{"compound": "HgWO4", "space_group": "C2/c", "method": "r²SCAN", "electronic permittivity": 4.76}
{"compound": "orthorhombic antimony sulfobromide (SbSBr)", "space_group": "Pnma", "method": "optB86b-vdW", "formation energy [eV per atom]": -0.49}